DFT results

DFT-r2SCAN run on copper selenophosphate (Cu3PSe4) (Pmn2_1), neutral missing copper atom (VCu), under copper-rich conditions finished: formation energy = -0.04 eV
DFT-r2SCAN run on Mn2InN (P63/mmc), neutral In vacancy, In-rich finished: formation energy = 0.37 eV
DFT-r2SCAN run on Sr5Co2N4 (P4/ncc), neutral missing nitrogen atom (VN), under nitrogen-rich conditions finished: formation energy = 2.66 eV
r2SCAN+U run on Mg2Ni2Ta2O9 (Pbcn), neutral missing oxygen atom (VO), under oxygen-rich conditions finished: formation energy = 6.17 eV
r2SCAN+rVV10 run on RuAsSe (P21/c), neutral As vacancy, As-rich finished: formation energy = 3.38 eV
r2SCAN+rVV10 run on GeNb2Te4 (P21/c), neutral Ge vacancy, Ge-rich finished: formation energy = 1.60 eV
DFT-r2SCAN run on Li11Mg2Ga5Al6O24 (C2/m), neutral missing gallium atom (VGa), under gallium-rich conditions finished: formation energy = 9.27 eV
DFT-r2SCAN run on CeSc2In9(BO3)12 (P-3), neutral O vacancy, O-rich finished: formation energy = 5.90 eV
r2SCAN+rVV10 run on La3BiO2S4 (P21/m), neutral S vacancy, S-rich finished: formation energy = 2.40 eV
DFT-r2SCAN run on Cs2CuNbTe4 (C2), neutral missing copper atom (VCu), under copper-rich conditions finished: formation energy = 1.27 eV
DFT-r2SCAN run on Sr2Pd2Al (Fdd2), neutral missing palladium atom (VPd), under palladium-rich conditions finished: formation energy = 1.86 eV
r2SCAN+rVV10 run on Ba5Ge2N6 (C2/c), neutral Ba vacancy, Ba-rich finished: formation energy = 4.50 eV
r2SCAN+rVV10 run on ThSnSe3 (Cmcm), neutral missing selenium atom (VSe), under selenium-rich conditions finished: formation energy = 2.49 eV
DFT-r2SCAN run on Eu4Hf13N21 (C2/m), neutral missing nitrogen atom (VN), under nitrogen-rich conditions finished: formation energy = 0.76 eV
r2SCAN+rVV10 run on CsY2CuTe2Se2 (P3m1), neutral missing tellurium atom (VTe), under tellurium-rich conditions finished: formation energy = 3.68 eV
DFT-r2SCAN run on Si2As2H7 (P-1), neutral Si vacancy, Si-rich finished: formation energy = 0.22 eV
r2SCAN+U run on LiCrSiO4 (P4_122), neutral missing oxygen atom (VO), under oxygen-rich conditions finished: formation energy = 6.08 eV
DFT-r2SCAN run on K4Ge3Si16B4 (P-43n), neutral missing silicon atom (VSi), under silicon-rich conditions finished: formation energy = 3.14 eV
DFT-r2SCAN run on NaCa2SmS4 (Cmmm), neutral missing sulfur atom (VS), under sulfur-rich conditions finished: formation energy = 5.23 eV
DFT-r2SCAN run on Zr3Cu4Sn4 (I-42m), neutral missing copper atom (VCu), under copper-rich conditions finished: formation energy = 1.26 eV
DFT-r2SCAN run on NaLiSc2Hf4S12 (Cm), neutral missing sulfur atom (VS), under sulfur-rich conditions finished: formation energy = 4.30 eV
DFT-r2SCAN run on ordered Mg2.4Zn0.6Pt2 (R3m), neutral missing platinum atom (VPt), under platinum-rich conditions finished: formation energy = 0.56 eV
DFT-r2SCAN run on pyrochlore Pb2Os2O7, neutral missing oxygen atom (VO), under oxygen-rich conditions finished: formation energy = -1.82 eV
DFT-r2SCAN run on TaV3O10 (P4), neutral O vacancy, O-rich finished: formation energy = 1.97 eV